First-principles data

According to PBE, the (001) face of θ-Al2O3 (C2/m) (5.5 Å film) has an ionization energy of 6.54 eV.
At the r²SCAN level, the (11-20) face of trigonal AsCd2Cl (P3m1) (6.6 Å film) shows an ionization energy of 5.44 eV.
At the LAK level, the (010) surface of ZrTiO4 (P21212) (10.3 Å film) shows an ionization energy of 7.11 eV.
According to PBE+D3, the (11-20) face of trigonal AlB3N4 (P3m1) (6.8 Å film) has an ionization energy of 5.36 eV.